SrInGaSnO6 in R3, on the lattice of SrAlInSnO6 | r²SCAN | lowest zone-centre optic mode frequency (negative when imaginary) 132.5 1/cm | one-third of the trace of the high-frequency dielectric tensor 4.019 | orientationally averaged refractive index in the long-wavelength limit 2.005 | birefringence (n<sub>e</sub> − n<sub>o</sub>) -0.026
Ga3AlAs2Sb2 in Pmm2, +1.6% biaxial strain in the (100) plane, other dimensions held | TPSSh | calculated bandgap energy 0.58 eV
Ti<sub>6</sub>C<sub>5</sub> in No. 12 | HSE06 | density of states N(E) averaged over approximately E<sub>F</sub> ± 0.4 eV 0.219 states/eV per atom
PtZn2Si in P63/mmc, on the lattice of PtZn2Al | PBEsol | phonon resistivity ρ<sub>ph</sub> perpendicular to c at room temperature 17.50 μΩ·cm | c-axis ρ<sub>e</sub>-ph at room temperature 54.98 μΩ·cm | electron-phonon coupling constant λ 0.451 | electronic MFP λ<sub>e</sub> (T = 300 K) 9.234 nm
VPt<sub>2</sub>Se<sub>4</sub>Te<sub>2</sub> in No. 12 | TPSS | total magnetic moment per atom 0.18 Bohr magnetons per atom
ScIn3AlN5 in R3m, +3% uniaxial strain along [1-100] | r²SCAN (remark: without LO-TO splitting) | highest optical phonon frequency at Γ 740 1/cm
scheelite-type barium molybdate(VI) in No. 88, under biaxial strain of +0.75% in the (001) plane | revTPSS | calculated bandgap energy 4.22 eV [experimental value: unstrained BaMoO4 (scheelite, I41/a): optical gap 4.5 eV (powder, ball-milled 5 h at 500 rpm, crystallite size 24 nm, UV-Vis absorption)]
Al<sub>3</sub>GaP<sub>2</sub>As<sub>2</sub> in No. 38, +1.6% axial strain in the [100] direction | r²SCAN | lowest zone-centre optic mode frequency (negative when imaginary) 82.76 1/cm | one-third of the trace of the high-frequency dielectric tensor 8.413 | orientationally averaged refractive index in the long-wavelength limit 2.900